Calculated properties

the reaction CCHCHC* → CHCHC* + C* on Mo(321) | rev-vdW-DF2 (remark: this method missed its lab check) | activation energy (E_a) relative to the adsorbed reactant state: 0.83 eV
scission of surface-bound CCCCC into surface-bound CCC and C2 on Ru(0001) | r2SCAN+rVV10//rev-vdW-DF2 (remark: the same calculation in rev-vdW-DF2 missed its lab check; the barrier may be too low, as DFT didn't follow the whole path) | activation energy (E_a) relative to the adsorbed reactant state: 1.20 eV
scission of surface-bound CHC(O)O into surface-bound CO2 and CH on Rh(211) | optB88-vdW//rev-vdW-DF2 (remark: the same calculation in rev-vdW-DF2 missed its lab check) | activation energy (E_a) relative to the adsorbed reactant state: 0.79 eV